Within r2SCAN meta-GGA, monoclinic rubidium gallium chromium oxide (RbGaCr$_{2}$O$_{8}$) (space group C2/m, no. 12) (at 300 K) is found to have a frequency below which phonons contribute 50% of κ$_{L}$ in 100 nm grains of 84 cm-1 and a frequency below which phonons contribute 90% of κ$_{L}$ in 100 nm grains of 347 cm-1.